First-principles data

| formula | symmetry | case | functional | remark | result |
|---|---|---|---|---|---|
| hP16-WB3 | - | (10-10) face, WB4 termination above W2B4 | r²SCAN | - | surface energy σ 3.63 J m⁻² |
| tetragonal barium titanium oxide Ba3TiO5 | I4/mcm | (1 0 0) face, Ba termination above 2 O, from the bulk band edges | r²SCAN | - | EA -1.12 eV |
| ZrHg3 | Pm-3m | (100) surface, ending in half a plane of Hg over ZrHg | r²SCAN | - | electron work function 4.19 eV |
| rhombohedral vanadium iron aluminum silicide VFe4AlSi2 | R-3m | (10-11) face, half a plane of Al termination above Fe | r²SCAN | - | electron work function 4.27 eV |
| Zn0.943Ge0.057Te | F-43m | statistically disordered mixed crystal | r2SCAN+rVV10 | - | enthalpy of mixing 10.1 meV/atom; regular solution parameter Ω 0.373 eV per shared site; density ρ 5.63 g/cm³; volume in excess of the Vegard's law prediction -0.1 % |
| orthorhombic YAu3 intermetallic | Pmmn | (0 1 0) face, half a plane of Au termination above half a plane of Au and YAu | r²SCAN | - | out-of-plane displacement of outer gold atoms (positive away from the slab centre) 0.04 Å |
| monoclinic lithium praseodymium oxide LiPrO2 | P2_1/c | iron substituting for lithium (FeLi) | HSE | 4f levels left out | (+/2+) charge transition level above the VBM 1.87 eV; (+/2+) charge transition level below the CBM 3.09 eV; (0/+) charge transition level above the VBM 3.50 eV; (0/+) charge transition level below the CBM 1.46 eV; (-/0) charge transition level above the VBM 4.47 eV; (-/0) charge transition level below the CBM 0.49 eV |
| dehydroxylated pyrophyllite (Al2Si4O11) | - | oxygen vacancy (VO), 1a site at (0, 0, 0) | r2SCAN+rVV10 with HSE06 band edges | - | ZPL position for electron capture by a center of charge +1 3.89 eV; dFC (electron capture, initial charge state +1) 1.62 eV; average phonon energy ⟨ħω⟩ for electron trapping at a defect of charge +1 60 meV; Huang–Rhys factor S (lower bound, electron capture, q = +1) 27.2; classical barrier for electron capture by multiphonon emission at a center of charge +1 0.80 eV; emission maximum assuming radiative electron capture by a center of charge +1 2.27 eV |
| half-Heusler YPdSb | - | (1 0 0) face, Pd termination above YSb, from the bulk band edges | HSE | - | E_vac − E_VBM 3.75 eV |
| monoclinic calcium gallium niobium oxide Ca4GaNbO8 | P2_1/c | (0 0 1) face, O termination above O and CaO | r²SCAN | - | surface energy σ 1.00 J m⁻² |
| cassiterite (SnO2) | - | vacancy-hydrogen pair (V_O–H_i) | HSE | - | total spin moment for q = +3 0 μ_B |
| Bi2Se2S | Pnma | F on Se's site, site 4c at 0.22 0.25 0.3 | HSE | - | (0/+) charge transition level above the VBM 1.54 eV; (0/+) charge transition level below the CBM 0.00 eV |
| MoO3 | Pna21 | interstitial Mo, in the growth that favours it most | r2SCAN with HSE06 band edges | further charges may be stable | E_f(q = +6, EF = E_VBM) -12.04 eV |
| tetragonal strontium titanium nitride SrTiN2 | P4/nmm | titanium vacancy (VTi) | r2SCAN with HSE06 band edges | - | (4-/3-) charge transition level above the VBM 1.90 eV; (4-/3-) charge transition level below the CBM 0.05 eV |
| CdS | P63mc | Cl on S's site, site 2a at 0 0 0.13, in the growth that favours it most | r2SCAN+rVV10 with HSE06 band edges | - | E_form (EF at midgap) -0.18 eV |
| Mn3In2Sb3O14 | C2/m | (110) surface, ending in half a plane of O over O and, on the other side, ending in half a plane of O over 2 O | r2SCAN+U | - | avg. surface energy γs 1.31 J m⁻²; surface LUMO depth below the bulk conduction band minimum 0.46 eV; mean tensile surface stress averaged over in-plane directions 3.1 N/m |